First-principles data

crystal & symmetry & system & functional & A$_{iso}$(¹³C) [MHz] & ¹³C anisotropic hyperfine parameter b (A∥ = a + 2b) [MHz] & ∫(ρ↑ − ρ↓) dV over the atom's Voronoi cell [electrons] \\
\hline
diamond (C) & - & complex of substitutional B and interstitial C, charge 0, spin 1/2, about Cs symmetry, nucleus: C with 4 C at 1.49 to 1.56 Å, 2.13 Å from the atom with the most spin, mean of 2 alike & PBEsol on HSE06 geometries & 44.7 & 4.04 & 0.036 \\
4H-SiC & P63mc & Cd on Si's site, 4H polytype, charge 0, spin 1, on the hexagonal site of Si, about Cs symmetry, nucleus: C with 4 Si at 1.88 to 1.89 Å, 2.89 Å from the atom with the most spin & DD-PBE0 on HSE06 geometries & 6.18 & 2.71 & 0.049 \\